Calculated properties

Am2 O7 Sc1 Ta1 (Imma) was studied in r2SCAN meta-GGA, where its formation energy relative to the convex hull equals 0.0 meV/atom, its cohesive energy per atom equals 6.74 eV/atom, its crystal density equals 9.41 g/cm³ and its SOC-corrected formation energy equals -3.446 eV/atom.

Li7AuN2 (Cmmm) was studied in HSE06 hybrid DFT, where its calculated lowest direct bandgap equals 0.32 eV, its calculated band gap including spin-orbit coupling equals 0.23 eV and its calculated smallest same-k valence-to-conduction gap with SOC equals 0.23 eV.